First-principles data

Within r²SCAN, Al7P5As2 (space group #160) is found to have a hole effective mass m_h* harmonically averaged over directions of 0.429 m_0.

Within HSE06+D3(BJ), PtNO2F6 (space group #65) (P = 6 GPa) is found to have a net magnetic moment μ of 0.10 μ_B/atom.

PbGe2Si5 (space group #25) (P = 8 GPa) was studied in r2SCAN+rVV10, where its calculated band gap E_g equals 0.00 eV.

Within r2SCAN+rVV10, Fr2NiH4 (space group #139) (P = 3 GPa) (remark: doubtful) is found to have a hole effective mass m_h* harmonically averaged over directions of 6.102 m_0.

Within GGA-PBEsol, NbRh2Al5 (space group #8) is found to have a DOS within ~0.2 eV of E_F of 0.329 states/eV per atom.

Within r²SCAN, RaMnSeO6 (space group #149) (P = 6 GPa) is found to have a cell length a of 4.891 Å, a c lattice constant of 5.853 Å, a ρ_calc of 6.244 g/cc and a nearest-neighbor distance averaged over all atoms of 1.903 Å.

Within vdW-DF2, PdCo2Pt5Ni2 (space group #10) (under uniaxial strain of -2% in the [100] direction) is found to have a DOS within ~0.2 eV of E_F of 1.217 states/eV per atom, a spin polarization near E_F of -41.21 % and a max. atomic spin moment m_s of 1.799 μB.

Within DFT-LDA, Al5Ga3N8 (space group C222) (+1.5% uniaxial strain along [100]) is found to have an electron band mass of 0.33 m_0.

Within r²SCAN, alpha-NiMoO4 (space group C2/m) (+1.6% biaxial strain in the (100) plane) (remark: doubtful) is found to have a hole effective mass m_h* harmonically averaged over directions of 4.211 m_0.

Within LC-ωPBE, LaLuTa2N4O2 (space group #42) is found to have a calculated band gap E_g of 6.77 eV.

Within GGA-PBEsol, RbMg4P3 (space group R-3m) is found to have an atomic volume of 23.7 Å3/atom.

Within GGA-PBEsol, RuPt6Ni (space group #123) is found to have an atomic volume of 14.3 Å3/atom.